When Ca3AgRuO6 (space group #167) is calculated with r²SCAN, the r2SCAN saturation magnetization μ_0M_s is 0.00 T.